{"compound": "bare Si(111), with adatoms and rest atoms (2×2)", "system": "O atom (bonded to H and C; donating an H bond to O) of intact adsorbed acetylacetone (enol), surface coverage 0.65 nm⁻²", "method": "PBEsol ΔSCF on r2SCAN+rVV10 geometries", "remark": "the real surface's full reconstruction is left out; at best metastable, as a reacted form is lower", "O 1s core-level binding energy (CLBE, from the surface's pre-adsorption vacuum level, aligned to one measured peak) [eV]": 536.88}
{"compound": "(101) surface of α-cristobalite SiO2 with a single-silanol density of 4.9 nm⁻²", "system": "surface O atom (bonded to Si, and to B of the adsorbate; 0.1 Å below the adsorbate-free surface's top heavy atom; one of 2 alike) beside the adsorbed product of the step O-H* + O-BCl2* → (O)2BCl* + HCl (earlier: BCl3 binds at O-H and loses Cl as HCl), surface coverage 0.61 nm⁻²", "method": "HSE06 ΔSCF on r2SCAN+rVV10 geometries", "remark": "its lab check passed, but had no case like this; the product may have lower forms", "O 1s core-level binding energy (CLBE, from the surface's pre-adsorption vacuum level, aligned to one measured peak) [eV]": 538.41, "O 1s relative binding energy (substrate line set to zero) [eV]": 0.46}
{"compound": "Y2O3(111) (bixbyite, hydroxylated, bridging OH: 3.1 nm⁻²)", "system": "surface O atom (bonded to Y, and to Ti of the adsorbate; 0.8 Å above the adsorbate-free surface's top heavy atom) beside the adsorbed product of the step O-H* + TiCl4 → O-TiCl3* + HCl, surface coverage 0.52 nm⁻²", "method": "PBEsol ΔSCF on r2SCAN+rVV10 geometries", "remark": "its lab check passed, but had no case like this; the product may have lower forms", "O 1s core-level binding energy (CLBE, from the surface's pre-adsorption vacuum level, aligned to one measured peak) [eV]": 533.93, "O 1s relative binding energy (substrate line set to zero) [eV]": 0.78}
{"compound": "(100) surface of Si0.5Ge0.5 with each dimer capped by OH at silicon and H at germanium, the groups alternating sides along the row", "system": "surface O atom (bonded to H and Si, and to Hf of the adsorbate; level with the adsorbate-free surface's top heavy atom) beside intact adsorbed HfCl4, surface coverage 0.82 nm⁻²", "method": "r2SCAN ΔSCF on r2SCAN+rVV10 geometries", "remark": "its lab check passed, but had no case like this; one random arrangement of the alloy", "O 1s core-level binding energy (CLBE, from the surface's pre-adsorption vacuum level, aligned to one measured peak) [eV]": 537.63}
{"compound": "chlorinated rutile TiO2(110), with 2.6 terminal Cl and 2.6 bridging Cl per nm²", "system": "O atom (bonded to C, and to Ti of the surface) of intact adsorbed HCOOH, surface coverage 0.87 nm⁻²", "method": "r2SCAN ΔSCF on r2SCAN+rVV10 geometries", "remark": "its lab check passed, but had no case like this", "O 1s core-level binding energy (CLBE, from the surface's pre-adsorption vacuum level, aligned to one measured peak) [eV]": 538.78, "O 1s relative binding energy (substrate line set to zero) [eV]": 2.20, "initial-state contribution to the O 1s core-level shift relative to the substrate peak [eV]": 0.62, "final-state contribution to the O 1s core-level shift relative to the substrate peak [eV]": 1.58}
{"compound": "bare W(110)", "system": "O atom (in C4O4W; bonded to C, and to 3 W of the surface) of the adsorbed product of the step W(CO)5* → W(CO)4* + CO* (earlier: W(CO)6 dissociates at its bond to CO), coverage 0.88 per nm²", "method": "PBEsol ΔSCF on r2SCAN+rVV10 geometries", "remark": "its lab check passed, but had no case like this; the product may have lower forms", "O 1s core-level binding energy relative to E_F (calibrated against one experimental peak) [eV]": 531.97}
{"compound": "fluorinated (-111) surface of monoclinic HfO2 with 18.3 F atoms per nm²", "system": "surface O atom (bonded to 3 Hf; 3.2 Å below the adsorbate-free surface's top heavy atom) beside intact adsorbed AlMe2(OiPr), surface coverage 0.76 nm⁻²", "method": "HSE06 ΔSCF on r2SCAN+rVV10 geometries", "remark": "its lab check passed, but had no case like this; the surface is metastable, as it has a lower form; a bond of the surface opens", "O 1s core-level binding energy (CLBE, from the surface's pre-adsorption vacuum level, aligned to one measured peak) [eV]": 537.75, "O 1s relative binding energy (substrate line set to zero) [eV]": -0.20}
{"compound": "hydroxylated β-Ga2O3(010), with 5.8 terminal OH and 5.8 bridging OH per nm²", "system": "O atom (in C2F3O2; bonded to C, and to Ga of the surface; one of 2 alike) of the adsorbed product of the step OH* + CF3COOH → O2CCF3* + H2O, coverage 0.73 per nm²", "method": "PBEsol ΔSCF on r2SCAN+rVV10 geometries", "remark": "its lab check passed, but had no case like this; the product may have lower forms", "O 1s core-level binding energy (CLBE, from the surface's pre-adsorption vacuum level, aligned to one measured peak) [eV]": 537.47, "O 1s relative binding energy (substrate line set to zero) [eV]": 1.70}
{"compound": "bare Ge(100), with buckled dimers (p(2×2))", "system": "O atom (bonded to O, and to Ge of the surface; one of 2 alike) of intact adsorbed O3, coverage 0.78 per nm²", "method": "r2SCAN ΔSCF on r2SCAN+rVV10 geometries", "remark": "at best metastable, as a reacted form is lower; less sure, as electrons probably drifted into a level that the hole pulls down", "O 1s core-level binding energy (CLBE, from the surface's pre-adsorption vacuum level, aligned to one measured peak) [eV]": 536.05}
{"compound": "Al2O3(0001) (α phase, hydroxylated, terminal OH: 5.1 nm⁻², bridging OH: 5.1 nm⁻²)", "system": "surface O atom (bonded to 2 H and Al; donating an H bond to O; 0.3 Å below the adsorbate-free surface's top heavy atom) beside intact adsorbed acetic acid, surface coverage 0.73 nm⁻²", "method": "r2SCAN ΔSCF on r2SCAN+rVV10 geometries", "remark": "a bond of the surface opens", "O 1s core-level binding energy (CLBE, from the surface's pre-adsorption vacuum level, aligned to one measured peak) [eV]": 539.58, "O 1s relative binding energy (substrate line set to zero) [eV]": 3.06, "initial-state contribution to the O 1s core-level shift relative to the substrate peak [eV]": 1.91, "final-state contribution to the O 1s core-level shift relative to the substrate peak [eV]": 1.15}
{"compound": "bare m-ZrO2(-111) surface", "system": "surface O atom (bonded to H and 2 Zr; donating an H bond to O; level with the adsorbate-free surface's top heavy atom) beside reacted tBuOH (split into C4H9O (on Zr) and H (on O)), surface coverage 0.75 nm⁻²", "method": "r2SCAN ΔSCF on r2SCAN+rVV10 geometries", "remark": "its lab check passed, but had no case like this; other products may be lower", "O 1s core-level binding energy (CLBE, from the surface's pre-adsorption vacuum level, aligned to one measured peak) [eV]": 536.37, "O 1s relative binding energy (substrate line set to zero) [eV]": 1.22, "initial-state contribution to the O 1s core-level shift relative to the substrate peak [eV]": 0.42, "final-state contribution to the O 1s core-level shift relative to the substrate peak [eV]": 0.80}
{"compound": "Ir(111) with one fcc-bound O atom per four top-layer Ir atoms (2×2 periodicity)", "system": "O atom (bonded to H and Si, and to Ir of the surface; donating an H bond to O) of intact adsorbed SiMe3(OH), surface coverage 0.98 nm⁻²", "method": "r2SCAN ΔSCF on r2SCAN+rVV10 geometries", "remark": "its lab check passed, but had no case like this", "O 1s core-level binding energy relative to E_F (calibrated against one experimental peak) [eV]": 532.13}
{"compound": "clean Cu(111)", "system": "O atom (in C4CoO4; bonded to C; O-C 1.14 Å; one of 2 alike) of reacted Co2(CO)8 (split into 2 × C4CoO4 (on Cu)), surface coverage 1.14 nm⁻²", "method": "PBEsol ΔSCF on r2SCAN+rVV10 geometries", "remark": "its lab check passed, but had no case like this; other products may be lower; a charge-transfer final state, so the main line may lie higher", "O 1s core-level binding energy relative to E_F (calibrated against one experimental peak) [eV]": 533.16}
{"compound": "Pt(111)/a-Al2O3/Pt(111)", "system": "O atom (bonded to 5 Al at 1.97 to 2.13 Å; 4.7 Å into the amorphous Al2O3 from the electrode's outer plane) in a stack", "method": "r2SCAN ΔSCF", "remark": "atoms' shifts narrowly missed their lab check; one small model of the interface; the oxide's binding energies are probably too high", "Fermi-level-referenced O 1s binding energy (calibrated with one measured line) [eV]": 530.84}
{"compound": "hydroxylated hexagonal La2O3(0001) with a surface OH concentration of 10.0 × 10¹⁴ cm⁻²", "system": "surface O atom (bonded to H and 2 La, and to Zr of the adsorbate; donating an H bond to O; 0.1 Å above the adsorbate-free surface's top heavy atom) beside the adsorbed product of the step O-H* + Zr(NEtMe)4 → O-Zr(NEtMe)3* + HNEtMe, surface coverage 0.83 nm⁻²", "method": "PBEsol ΔSCF on r2SCAN+rVV10 geometries", "remark": "its lab check passed, but had no case like this; one of several forms of this termination; the surface is metastable, as it has a lower form; the product may have lower forms; a little less sure, as it converged slowly", "O 1s core-level binding energy (CLBE, from the surface's pre-adsorption vacuum level, aligned to one measured peak) [eV]": 534.62}
{"compound": "Ti3AlC(001)/m-HfO2(001)/Ti3AlC(001) stack", "system": "O atom (bonded to 1 Si at 1.67 Å and 2 Hf at 2.13 to 2.24 Å; bonded to the added Si; 4.4 Å into the monoclinic HfO2(001) from the electrode's outer plane) at Si on Hf's site (2.9 Å into the monoclinic HfO2(001) from the electrode's outer plane) in a stack", "method": "PBEsol ΔSCF on r2SCAN geometries", "remark": "atoms' shifts narrowly missed their lab check; one small model of the interface; the stack's own moments are left out; the oxide's binding energies are probably too high", "Fermi-level-referenced O 1s binding energy (calibrated with one measured line) [eV]": 532.58}